Simulation summary

r2SCAN predicts that AuInAg2 (space group P4/mmm, #123) has an enthalpy of formation of -0.03 eV atom⁻¹.

AM05 gives LaHf2Zn3In6 (space group C2/m) (remark: doubtful: it includes the strain energy of another functional's geometry) an enthalpy of formation of -0.23 eV atom⁻¹.

HSE06 predicts that SrAu5 (space group F-43m, #216) has an enthalpy of formation of -0.41 eV atom⁻¹.

LDA gives MgZnSn2O6 (space group R3) (remark: doubtful: it includes the strain energy of another functional's geometry) an enthalpy of formation of -2.18 eV atom⁻¹.

r2SCAN+SOC predicts that Nb3AlCN (space group P-3m1, #164) has an enthalpy of formation of -0.78 eV atom⁻¹.

TM gives MgZr3Pt2AuAl2 (space group Amm2, #38) (remark: doubtful: it includes the strain energy of another functional's geometry) an enthalpy of formation of -0.75 eV atom⁻¹.

PBEsol+D3(BJ) gives AuSbTe (space group C2/c) (remark: doubtful: it includes the strain energy of another functional's geometry) an enthalpy of formation of -0.02 eV atom⁻¹.

PBEsol gives ordered In0.2Al0.8P (space group R3m, #160) an enthalpy of formation of -0.49 eV atom⁻¹.

r2SCAN+rVV10 gives ScCoNi2B2 (space group Cccm, #66) an enthalpy of formation of -0.53 eV atom⁻¹.

PBEsol gives Sc4Au6LiCu (space group I4mm, #107) an enthalpy of formation of -0.72 eV atom⁻¹.

LDA predicts that AgPt2Si (space group C2/m) (remark: doubtful: it includes the strain energy of another functional's geometry) has an enthalpy of formation of -0.32 eV atom⁻¹.

MACE-MPA-0 (machine-learned potential) gives Pd3CuGa2 (space group P4/mmm, #123) an enthalpy of formation of -0.49 eV atom⁻¹.

PET-OMAD-S (machine-learned potential) gives Mg2Y3Zn (space group P-3m1, #164) an enthalpy of formation of -0.16 eV atom⁻¹.

PBEsol predicts that Na3LiZn2Ge2Se8 (space group P1) has an enthalpy of formation of -0.69 eV atom⁻¹.

optPBE-vdW predicts that Zn6TiO8 (space group Fm-3m) has an enthalpy of formation of -1.79 eV atom⁻¹.

PET-OMat-S (machine-learned potential) predicts that BaGa4Si3 (space group P4/mmm, #123) has an enthalpy of formation of -0.10 eV atom⁻¹.